{"formula": "orthorhombic Hf5TaRu6 intermetallic", "sg": "Immm, No. 71", "case": "neutral Ru-on-Hf antisite defect (Ru_Hf) (site 2 of 3), supercell size: 24 atoms, reference: pure elements", "xc": "MS0", "remark": "doubtful: it includes the strain energy of another functional's geometry", "formation energy [eV]": 2.89}
{"formula": "rhombohedral Ta2V3W intermetallic", "sg": "R-3m, No. 166", "case": "neutral vanadium-on-W antisite defect, supercell size: 24 atoms, reference: pure elements", "xc": "r2SCAN+D3(BJ)-ATM", "formation energy [eV]": 0.29}
{"formula": "tetragonal lanthanum copper gold arsenide (La2Cu3AuAs4)", "sg": "P-4m2, No. 115", "case": "neutral La-site vacancy (V_La), supercell size: 40 atoms, reference: pure elements", "xc": "PBEsol", "formation energy [eV]": 3.60}
{"formula": "tetragonal Nb2Cr intermetallic", "sg": "I4/mmm, No. 139", "case": "neutral Cr-site vacancy (V_Cr), supercell size: 27 atoms, chemical potential limit: Cr-rich", "xc": "SOGGA", "remark": "doubtful: it includes the strain energy of another functional's geometry", "formation energy [eV]": 2.14}
{"formula": "rhombohedral VMo7 intermetallic", "sg": "R-3m, No. 166", "case": "neutral vanadium-on-Mo antisite defect (site 2 of 3), supercell size: 32 atoms, chemical potential limit: V-rich", "xc": "PBEsol", "formation energy [eV]": -0.42}
{"formula": "orthorhombic Ga4NP2As", "sg": "Pmm2, No. 25", "case": "neutral As-site vacancy (V_As), supercell size: 32 atoms, reference: pure elements", "xc": "PET-MAD-S 1.6 (machine-learned potential)", "formation energy [eV]": 2.38}
{"formula": "tetragonal MgAg2SiS4", "sg": "I-42m, No. 121", "case": "neutral Mg-on-Si antisite defect (Mg_Si), supercell size: 32 atoms, reference: pure elements", "xc": "PBEsol+D3(BJ)", "remark": "doubtful: it includes the strain energy of another functional's geometry", "formation energy [eV]": 0.80}
{"formula": "cubic manganese cobalt selenide (MnCo3Se4)", "sg": "P-43m, No. 215", "case": "neutral Mn-on-Co antisite defect (Mn_Co), supercell size: 32 atoms, reference: pure elements", "xc": "r²SCAN", "formation energy [eV]": -1.12}
{"formula": "monoclinic Rh2CuAl8 intermetallic", "sg": "C2/m, No. 12", "case": "neutral Rh-site vacancy (V_Rh), supercell size: 33 atoms, reference: pure elements", "xc": "r²SCAN", "formation energy [eV]": 3.79}
{"formula": "tetragonal Ru2NiAl2 intermetallic", "sg": "I4mm, No. 107", "case": "neutral Al-on-Ru antisite defect (Al_Ru) (next to 8 Al, 1 Ni and 5 Ru), supercell size: 25 atoms, reference: pure elements", "xc": "PET-OMat-S (machine-learned potential)", "formation energy [eV]": 0.52}
{"formula": "rhombohedral CdZnSeTe", "sg": "R3m, No. 160", "case": "neutral Cd self-interstitial (Cd_i), supercell size: 28 atoms, reference: pure elements", "xc": "PET-OMAD-S (machine-learned potential)", "formation energy [eV]": 1.20}
{"formula": "tetragonal Rh3NiAl4 intermetallic", "sg": "P4/mmm, No. 123", "case": "neutral Al-on-Ni antisite defect (Al_Ni), supercell size: 32 atoms, reference: pure elements", "xc": "PET-OMat-S (machine-learned potential)", "formation energy [eV]": 1.70}
{"formula": "Sc3SnCN", "sg": "P-3m1", "case": "neutral Sc-on-Sn antisite, 36-atom cell, from the pure elements", "xc": "PBEsol", "formation energy [eV]": 1.48}
{"formula": "cubic YNi4In intermetallic", "sg": "F-43m, No. 216", "case": "neutral Y-on-In antisite defect (Y_In), supercell size: 24 atoms, reference: pure elements", "xc": "PET-OMat-S (machine-learned potential)", "formation energy [eV]": -0.35}
{"formula": "Ta5RhPt4", "sg": "P4/mmm", "case": "neutral Pt vacancy (site 2 of 2), 40-atom cell, from the pure elements", "xc": "PBEsol", "formation energy [eV]": 3.78}
{"formula": "tantalum niobium silver sulfide (TaNbAgS4)", "case": "neutral Ag-on-Nb antisite defect (Ag_Nb) in a sheet, supercell size: 28 atoms, reference: pure elements", "xc": "PET-MAD-S 1.6 (machine-learned potential)", "formation energy [eV]": 4.48}
{"formula": "cubic cesium strontium cadmium chloride (Cs2SrCdCl6)", "sg": "Fm-3m, No. 225", "case": "neutral Cs-site vacancy (V_Cs), supercell size: 30 atoms, reference: pure elements", "xc": "PBEsol", "remark": "doubtful", "formation energy [eV]": 5.53}
{"formula": "tetragonal Cs2SeF2Cl4", "sg": "I4/mmm, No. 139", "case": "neutral Cs-site vacancy (V_Cs), supercell size: 36 atoms, reference: pure elements", "xc": "HSE06", "remark": "doubtful: it includes the strain energy of another functional's geometry", "formation energy [eV]": 5.41}
{"formula": "tetragonal cerium ruthenium phosphide (CeRu2P2)", "sg": "I4/mmm, No. 139", "case": "neutral Ru-site vacancy (V_Ru), supercell size: 25 atoms, reference: pure elements", "xc": "PBEsol", "formation energy [eV]": 1.59}
{"formula": "monoclinic Sc4PSe2S", "sg": "P2/m, No. 10", "case": "neutral Sc-site vacancy (V_Sc) (next to 2 P, 1 S and 3 Se), supercell size: 32 atoms, reference: pure elements", "xc": "PET-MAD-S 1.6 (machine-learned potential)", "formation energy [eV]": 2.04}
{"formula": "monoclinic lanthanum selenide (La2Se3)", "sg": "P21/m, No. 11", "case": "neutral La self-interstitial (La_i), supercell size: 30 atoms, chemical potential limit: Se-rich", "xc": "PBEsol", "formation energy [eV]": 3.96}
{"formula": "cubic Sc2PdAg intermetallic", "sg": "Fm-3m, No. 225", "case": "neutral Ag-site vacancy (V_Ag), supercell size: 32 atoms, reference: pure elements", "xc": "r²SCAN", "formation energy [eV]": 0.98}
{"formula": "orthorhombic LaPSe", "sg": "Pnma, No. 62", "case": "neutral La-site vacancy (V_La), supercell size: 24 atoms, reference: pure elements", "xc": "HSE06", "remark": "doubtful: it includes the strain energy of another functional's geometry", "formation energy [eV]": 7.90}
{"formula": "trigonal TiV3C2P2", "sg": "P3m1, No. 156", "case": "neutral interstitial N atom (N_i), supercell size: 32 atoms, reference: pure elements", "xc": "HSE06", "remark": "doubtful: it includes the strain energy of another functional's geometry", "formation energy [eV]": 2.41}
{"formula": "triclinic Co3Cu3Al8 intermetallic", "sg": "P-1, No. 2", "case": "neutral Co-site vacancy (V_Co) (13-fold site), supercell size: 28 atoms, reference: pure elements", "xc": "MACE-MPA-0 (machine-learned potential)", "formation energy [eV]": 1.21}
{"formula": "Hf2ZrN", "sg": "Pnna", "case": "neutral N vacancy, 32-atom cell, from the pure elements", "xc": "r²SCAN", "remark": "doubtful", "formation energy [eV]": 4.20}
{"formula": "triclinic Nb6WC2N5", "sg": "P1, No. 1", "case": "neutral Nb-site vacancy (V_Nb) (site 1 of 6), supercell size: 28 atoms, reference: pure elements", "xc": "r²SCAN", "formation energy [eV]": 3.94}
{"formula": "Sc4IrAl3", "sg": "Pmmm", "case": "neutral Sc-on-Ir antisite, 32-atom cell, from the pure elements", "xc": "HSE06", "remark": "doubtful: it includes the strain energy of another functional's geometry", "formation energy [eV]": 3.34}
{"formula": "monoclinic zirconium tantalum molybdenum carbide (Zr2Ta2MoC5)", "sg": "C2/m, No. 12", "case": "neutral C self-interstitial (C_i), supercell size: 30 atoms, reference: pure elements", "xc": "r2SCAN+SOC", "remark": "doubtful: it includes the strain energy of another functional's geometry", "formation energy [eV]": 3.41}
{"formula": "trigonal Ti5NbCN5", "sg": "P3m1, No. 156", "case": "neutral Ti-site vacancy (V_Ti) (site 5 of 5), supercell size: 48 atoms, reference: pure elements", "xc": "r2SCAN+SOC", "remark": "doubtful: it includes the strain energy of another functional's geometry", "formation energy [eV]": 3.04}
{"formula": "rhombohedral PdNi3Ga3Al intermetallic", "sg": "R3, No. 146", "case": "neutral Ni-on-Al antisite defect (Ni_Al), supercell size: 32 atoms, reference: pure elements", "xc": "r²SCAN", "formation energy [eV]": 2.09}
{"formula": "LaBi2O4I", "sg": "P4/mmm", "case": "neutral I-on-Bi antisite, 32-atom cell, from the pure elements", "xc": "r²SCAN", "formation energy [eV]": 3.40}